When tetragonal RaMn2Cm2O7 (No. 139) is calculated with r²SCAN+U, the E_f is -2.86 eV atom⁻¹.

We ran r²SCAN with spin–orbit coupling on rhombohedral RbYBe2Br8 (No. 148) and found that its energy separation of the spin-split valence bands is 0.00 meV, its spin-splitting coefficient αVB is 0.00 eV Å, its CB spin splitting is 0.00 meV and its CB spin-splitting coefficient α is 0.00 eV Å.